Simulation summary

r2SCAN+rVV10 predicts that the reaction SiH3CH3(g) → SiH3* + CH3* (dissociative adsorption) at two top atoms that surface each other across a trough (bare Si and bare Si) on H-terminated Si(110) except at the reaction site (1.25 nm² cell) has a TS distance between the two Si atoms that become bonded of 3.01 angstrom, a R(C-Si) in the transition-state geometry, new bond of 2.14 angstrom, a d(Si–C) at the TS (bond cleaved) of 2.07 angstrom and a lower bound on the TS imaginary frequency of 311 cm^-1.